{"formula": "Ir₄Rh₄Zn₄Al₃Ga", "sg": "P4̄2m", "xc": "DFT-HSE06", "V/N [A^3/atom]": 13.4}
{"formula": "CaCdZn₂O₄", "sg": "P3m1", "xc": "HSE06@PBE", "calculated band gap [eV]": 2.24}